At the r2SCAN+rVV10 level, zinc blende GaN with Zn on 12.5% of the cation sites and W on 4.17% of the cation sites (stress-free, one quasi-random Ga40Zn6W2N48 cell) shows a volume per cation site of 23.05 Å³.
At the DFT-HSE06 level, a vacancy–aluminum defect pair (V_In–Al_Zn) in InGaZnO4 (IGZO) (P2/m, no. 10) (ordered cation arrangement, at the In site with 6 O nearest neighbours, mean distance 2.19 Å, net magnetization 2 μB in charge state 0 and 1 μB in charge state -1) (remark: one charge is never the lowest (negative U); the same atoms are lower as another defect; the spin is unsure; such values missed their lab check) shows a ħΩ (charge 0, 0/-1 configuration coordinate) of 25 meV, an E_rel (q = -1, from the q = 0 geometry) of 1.33 eV, a S_HR in charge state -1, from the geometry of charge state 0 of 39 and a ħΩ (charge -1, 0/-1 configuration coordinate) of 30 meV.
At the ωB97M-V/SMD//B3LYP-D4 level, the transition state in the aqueous cleavage of the Si-O bond of Si(CH3)2-O in the ring Si(CH3)2O(SiH2O)2 (a cluster model of a low-k organosilicate) by H3PO4 (3 further explicit waters, etchant at 1 mol/L, direct path with no adduct; at this point: Si-O forms, Si-O breaks and 3 H transfers) shows a Si-O WBO (bond to leaving group) of 0.45, an IAO charge on the central Si atom of 1.62 e, a partial charge on the leaving oxygen from intrinsic atomic orbital analysis of -1.00 e and a Wiberg bond index of the forming Si–O bond of 0.38.
According to rev-vdW-DF2, atomic Cl adsorbed on Si-terminated CoSi2(111) precovered with 3.4 acac per nm² (1.49 nm² cell, acac: acetylacetonate) (remark: this method missed its lab check on clean surfaces; the surface itself rearranges; the layer has a lower arrangement that the search missed) has a surface binding energy of the adsorbate, E_b (negative if bound) of -4.05 eV.
According to r2SCAN-D4//ωB97X-D3(BJ), the product complex of the gas-phase ligand exchange Pt(MeCp)(CH3)3 + SiCl4 → Pt(MeCp)(CH3)2Cl + SiCl3CH3 (multiplicity: singlet) (remark: not checked against measurements) has an enthalpy at 298 K with respect to the infinitely separated reactants of -29.0 kJ mol⁻¹.
According to CCSD(T) with measured sublimation enthalpies and rev-vdW-DF2's formation energy of the solid, the reaction 1/2 [ScI3]2(g) + 5/2 SiH3N(CH3)2(g) → ScSi(s) + 5/2 CH3NCH2(g) + 3/2 SiI2(g) + 5 H2(g) has an enthalpy of reaction at 298 K of 6.70 eV.
At the DFT (LDA) level, a bilayer of GaSe-type GaInSe2 (Se-Ga-In-Se from the bottom) on ZrSe2 sliding from AbC AccA to AbC BaaB stacking (sites lettered from the bottom, anions in capitals, strained to a common lattice) (remark: not checked against measurements) shows an in-plane lattice parameter a of 3.766 Å, a Δ(V_vac,top − V_vac,bottom) of -137.4 mV, a half the magnitude of the change in 2D out-of-plane polarization on switching of 0.608 pC/m, a ΔE_slide out of AbC AccA stacking of 28.15 meV per unit cell, an energy barrier per interface area for sliding out of AbC AccA stacking of 2.292 meV Å⁻² and an energy barrier to sliding out of AbC BaaB stacking of 5.07 meV per unit cell.
According to DFT-HSE06, O_i in a-In-Ga-Zn-O (In:Ga:Zn = 2:3:1) (where the defect of charge 0 is a peroxide species, first O coordinated to Ga at 2.09 Å and In at 2.26 and 2.42 Å, second to In at 2.18 and 2.28 Å) (remark: a learned potential made the glass; not checked against measurements, and a related check on crystals missed; a single hole may be bound too weakly; one site in one model; includes a lasting rearrangement of the glass; a lower form of another sort isn't counted) has a (1−/0) defect level below the bottom of the conduction band of 0.74 eV, a (2−/1−) defect level below the bottom of the conduction band of 1.70 eV, a (1−/0) defect level above the top of the valence band of 2.09 eV and a (2−/1−) defect level above the top of the valence band of 1.13 eV.